{"compound": "Bi2La3S", "space_group": "P-3m1", "system": "selenium atom occupying a sulfur lattice site (Se(S)), on 1 of 4 sublattice sites", "method": "PBEsol", "D(E) averaged from about 0.4 eV below to about 0.4 eV above EF [states/eV per atom]": 0.383}
{"compound": "MgLaPd2Ga", "space_group": "I-4m2", "system": "Ge substituting for Ga, 1 in 5", "method": "PBEsol", "D(E) averaged from about 0.4 eV below to about 0.4 eV above EF [states/eV per atom]": 0.599}
{"compound": "C7Si5", "space_group": "Pmm2", "method": "PBEsol", "D(E) averaged from about 0.4 eV below to about 0.4 eV above EF [states/eV per atom]": 0.110}
{"compound": "GePd2", "space_group": "P31m", "system": "manganese atom occupying a germanium lattice site (Mn(Ge)) (site 1 of 2), on 1 of 9 sublattice sites", "method": "r2SCAN", "D(E) averaged from about 0.4 eV below to about 0.4 eV above EF [states/eV per atom]": 0.295, "DOS spin polarization near EF [%]": 6.68, "net magnetic moment of the simulation cell (spin only) [μ_B]": 4.86, "largest local spin magnetic moment μ_spin [μ_B]": 4.231}
{"compound": "AgIn3Ti12", "space_group": "P4/mmm", "system": "lead atom occupying an indium lattice site (Pb(In)) (site 2 of 2), on 1 of 6 sublattice sites", "method": "r2SCAN+SOC", "D(E) averaged from about 0.4 eV below to about 0.4 eV above EF [states/eV per atom]": 1.262}
{"compound": "Ca2GaGe4Zn3", "space_group": "P-4m2", "method": "optPBE-vdW", "D(E) averaged from about 0.4 eV below to about 0.4 eV above EF [states/eV per atom]": 0.236}
{"compound": "AlCa2Sn3Zn4", "space_group": "C222", "method": "r2SCAN", "D(E) averaged from about 0.4 eV below to about 0.4 eV above EF [states/eV per atom]": 0.252}
{"compound": "GaP3Se4Y8", "space_group": "R-3m", "method": "optB86b-vdW", "D(E) averaged from about 0.4 eV below to about 0.4 eV above EF [states/eV per atom]": 0.305}
{"compound": "Al5FeHf", "space_group": "P4/mmm", "method": "HSEsol", "D(E) averaged from about 0.4 eV below to about 0.4 eV above EF [states/eV per atom]": 0.289}
{"compound": "AgCu2Ir8Pt", "space_group": "Imm2", "method": "LDA", "D(E) averaged from about 0.4 eV below to about 0.4 eV above EF [states/eV per atom]": 1.235}
{"compound": "Fe2Ni3Pt3", "space_group": "F222", "system": "neutral missing platinum atom (V(Pt)) (next to 4 Fe, 6 Ni and 2 Pt), 32-atom host supercell", "method": "WC", "D(E) averaged from about 0.4 eV below to about 0.4 eV above EF [states/eV per atom]": 0.874, "DOS spin polarization near EF [%]": -51.08, "net magnetic moment of the simulation cell (spin only) [μ_B]": 37.4, "largest local spin magnetic moment μ_spin [μ_B]": 3.111}
{"compound": "HfNbS8Sn2", "system": "neutral hafnium on the tin site (Hf(Sn)) (site 1 of 2) in a sheet, 36-atom host supercell", "method": "r2SCAN+D3(BJ)-ATM", "D(E) averaged from about 0.4 eV below to about 0.4 eV above EF [states/eV per atom]": 0.267}
{"compound": "Al10MnRu5", "space_group": "I4mm", "method": "r2SCAN", "D(E) averaged from about 0.4 eV below to about 0.4 eV above EF [states/eV per atom]": 0.303, "DOS spin polarization near EF [%]": -24.82, "largest local spin magnetic moment μ_spin [μ_B]": 3.052}
{"compound": "HfSi2", "space_group": "C2/c", "system": "Li substituting for Si (next to 4 Hf and 4 Si), 1 in 20", "method": "BEEF-vdW", "D(E) averaged from about 0.4 eV below to about 0.4 eV above EF [states/eV per atom]": 0.234}
{"compound": "CmO2", "space_group": "Fm-3m", "system": "yttrium atom occupying a Cm lattice site (Y(Cm)), on 1 of 8 sublattice sites", "method": "PBEsol", "remark": "doubtful", "D(E) averaged from about 0.4 eV below to about 0.4 eV above EF [states/eV per atom]": 0.610, "DOS spin polarization near EF [%]": 100}
{"compound": "AgCaCu4", "space_group": "F-43m", "method": "HSEsol", "D(E) averaged from about 0.4 eV below to about 0.4 eV above EF [states/eV per atom]": 0.323}